Calculated properties

Ti-Mn-Al compound Ti2Mn3Al (No. 12) by DFT (r2SCAN) (remark: the magnetic order is undecided) → net moment 0.2 μB per atom
BaHfSnTe5 (barium hafnium tin telluride) (No. 26) by DFT (r2SCAN) → density 6.10 g/cm³, energy above competing phases 91 meV/atom, cohesive energy 3.78 eV/atom
NiMoO3 (nickel molybdenum oxide) (No. 182) by r2SCAN+U → energy of formation -1.6 eV per atom
Sr3Al5P (P-62m) by DFT (r2SCAN) → volume 25 Å³ per atom
Co6Pd2B (cobalt palladium boride) (No. 123), double counting: fixed, bands: pbesol, kelvin: 600 by PBEsol+DMFT at 600 K with a fixed double counting, paramagnetic → paramagnet's gap by DMFT 0.0 eV, mass enhancement by DMFT 4.72, electronic heat capacity coefficient γ by DMFT, per formula unit 273.9 mJ/(mol K²), paramagnet's largest lasting local moment along one axis by DMFT 1.67 μB, largest instantaneous local moment along one axis by DMFT 1.91 μB
Nb4Ge3 (niobium germanide) (No. 162) by DFT (r2SCAN) → energy of formation -0.5 eV per atom
Bi1 F1 Mn1 O2 (No. 9) by r2SCAN+rVV10 → energy of formation -1.9 eV per atom
Na2CN2 (C2/m) by DFT (r2SCAN) → volume 13 Å³ per atom
Bi2MoO5 (bismuth molybdenum oxide) (No. 14) by r2SCAN+rVV10 → net moment 0.0 μB per atom
Al2Ti3O5 (P-1) by r2SCAN+U → largest atomic moment 1.16 μB, magnetisation 0.00 T, size of the spin polarisation at Fermi level 0.00 %
HfInBiSe (hafnium indium bismuth selenide) (No. 35) by r2SCAN+rVV10 → energy of formation -0.7 eV per atom
InGa2Ge3 (indium gallium germanide) (No. 191) by DFT (r2SCAN) → net moment 0.0 μB per atom
Ge1 O4 Sn2 (No. 55) by r2SCAN+rVV10 → net moment 0.0 μB per atom
Ti2TcO6 (titanium technetium oxide) (No. 12) by hybrid DFT (HSE06) → calculated band gap 2.5 eV
Li2CuFeO4 (I-4m2) by r2SCAN+U → largest atomic moment 3.93 μB, magnetisation 0.00 T, lead of parallel spins over the best other order -153 meV per magnetic atom
W-Cu compound WCu3 (No. 147) by DFT (r2SCAN) → energy of formation 0.1 eV per atom
Cs3PrN2 (cesium praseodymium nitride) (No. 2) by DFT (r2SCAN) → energy of formation -0.5 eV per atom
Sc-Zr-Nb-Fe compound ScZr2NbFe8 (No. 115), (112) facet by r2SCAN+rVV10 → surface energy 2.8 J/m²
Ru2Pd3Sb5 (ruthenium palladium antimonide) (No. 194), without spin polarization by r2SCAN+rVV10 → density 9.54 g/cm³, cohesive energy 4.37 eV/atom, states at Fermi level 0.45 per eV per atom
Li3LaAs2 (lithium lanthanum arsenide) (No. 164) by evGW0 from r2SCAN → least direct gap by evGW0 1.59 eV
TaMo4C (P4/nmm) by DFT (r2SCAN) → states at Fermi level 0.42 per eV per atom
Cu3MnCr4O12 (copper manganese chromium oxide) (No. 204), (111) facet by DFT (r2SCAN) → surface energy 1.3 J/m²
Cu5Si2 (copper silicide) (No. 12) by DFT (r2SCAN) → volume 12 Å³ per atom
Bi2NiHfO6 (R3) by r2SCAN+U+rVV10 → density 9.47 g/cm³, energy above competing phases 63 meV/atom